First-principles data

polar orthorhombic (Pca21) ZrO2 with Sc on 6.25% of the cation sites and compensating vacancies on 1.56% of the O sites ((001) film at 0% biaxial strain, one quasi-random Zr30Sc2O63 cell, uniform polarization reversal through the tetragonal structure) was studied in r²SCAN+rVV10 (remark: this method missed its lab check; real films switch at far lower fields), where its intrinsic E_c from the steepest slope of the path (forward) equals 8.5 MV/cm and its E_c (intrinsic, max. path slope, backward) equals 7.9 MV/cm.
An As atom (bonded to 3 H, and to Ru of the surface) of intact adsorbed AsH3 on bare Ru(0001) surface (adsorption density 0.99 nm⁻²) was studied in RPBE ΔSCF on r²SCAN+rVV10 geometries (remark: not checked against measurements; at best metastable, as a reacted form is lower), where its E_B(As 3d5/2) + Φ(adsorbate-free surface) − E_B(As 3d5/2 of As bonded to 3 H in gas-phase AsH3) equals -1.62 eV.
Within r²SCAN, an O atom (bonded to 3 In; 2.63 Å from the defect) at interstitial H (charge -1; as H on metal; nearest metals In at 1.9 Å, In at 2.1 Å, In at 3.0 Å, Zn at 3.3 Å and Ga at 3.6 Å) in amorphous indium gallium zinc oxide with an atomic ratio of In:Ga:Zn = 4:2:3 (remark: such values missed their lab check; a learned potential made the glass; usually not the lowest form at this charge) is found to have a ¹⁷O NMR quadrupolar coupling parameter C_Q of 4.56 MHz and a η (EFG) of 0.25.
the gas-phase reaction GeF(NH2)⁻ → GeF⁻ + NH2 was studied in ωB97M-V//ωB97X-D3(BJ) (remark: not checked against measurements), where its energy of dissociation at 0 K equals 3.05 eV.
Within r²SCAN+rVV10, the reaction SiH3CH3(g) → SiH2CH3* + H* (dissociative adsorption) at the two atoms of one dimer (bare Si and bare Si) on clean Si(001)-2×1 with a single As atom immediately beneath the site (cell cross-section 2.36 nm² parallel to the surface) (remark: this method missed its lab check on barriers; its electronic state is in doubt) is found to have a forward reaction barrier from the adsorbed state of 0.38 eV and an overall kinetic barrier (largest cumulative energy climb between any state and a later one) of 0.38 eV.
an O vacancy near the interface of SiO2 on polar GaN surfaces (1.4 Å into amorphous SiO2 from interface 2 (N face, (000-1), of GaN), site bonded to 2 Si, E_F at the GaN VBM, relative to O2 molecules) was studied in HSE06 (remark: one site in one model; includes a wider rearrangement of the stack; not converged with the cell's size; not checked against measurements), where its ΔH_f (q = +2) equals -0.17 eV.
Within LDA, Pca2₁ HfO2 with 12.5% In on cation sites, compensated by vacancies on 3.12% of O sites (unstressed, one Hf28In4O62 SQS, uniform polarization inversion, SA-type oxygen displacement across the cation planes, Pbcm structure on the path) (remark: not checked against measurements) is found to have an energy barrier for polarization reversal of 154.4 meV per formula unit, an energy difference between the reversed and initial states at fixed dopant positions of 6.8 meV per formula unit and a P_sp (half the switching charge along c) of 69.0 μC/cm2.
Within harmonic transition-state theory on rev-vdW-DF2, the reaction Mo(EtCp)2* → Mo(cyclo[C(CHCH3)CHCHCHCH])(EtCp)* + H* on Mo(110) (remark: this method missed its lab check on barriers) is found to have a log10(k_1/s⁻¹), forward step, T = 200 °C of 8.2, a log10(k_1/s⁻¹), forward step, T = 300 °C of 9.1, a log10(k_1/s⁻¹), forward step, T = 400 °C of 9.7 and a log10 of the backward rate constant in site⁻¹ s⁻¹ at 300 °C and unit coverages of 3.7.